Calculated properties

## orthorhombic LaTi2O5 [Pmmn, no. 59], (010) facet, terminated by O over Ti
r2SCAN results
surface energy: 0.95 J/m2

## Rb2ZnBr4 [Pnma], (010) surface, ending in Br over Rb2ZnBr2
r2SCAN+rVV10 results
surface energy: 0.18 J/m2

## rhombohedral La2Zn17 [R-3m, no. 166], (10-11) facet, terminated by half a layer of Zn over LaZn2
r2SCAN results
surface energy: 1.18 J/m2

## tetragonal DyBi2O4Br [P4/mmm, no. 123], (102) facet, terminated by O over O and Bi
r2SCAN results
surface energy: 0.59 J/m2

## 3R-silver aluminum oxide, (01-12) facet, terminated by O over AgAl
r2SCAN results
surface energy: 0.99 J/m2

## BaAgAsS3 [C2/m], (110) surface, ending in BaAgS over S
r2SCAN+rVV10 results
surface energy: 0.32 J/m2

## Ruddlesden-Popper Sr3Fe2O6, (001) facet, terminated by O over Sr
r2SCAN+U results
surface energy: 0.75 J/m2

## tetragonal Hf2Pt3 [I4/mmm, no. 139], (101) facet, terminated by half a layer of Pt over Pt and Hf
r2SCAN results
surface energy: 2.19 J/m2